DFT results

- orthorhombic PbZrO3 (space group Pbam, no. 55), As_O center, on the 4e site with 2 Zr + 2 Pb neighbours at a mean 2.33 Å: r²SCAN (remark: this charge state isn't settled) shortest As–Zr bond length, q = -1 2.54 Å, magnitude of the As displacement from its lattice site for defect charge -1 0.04 Å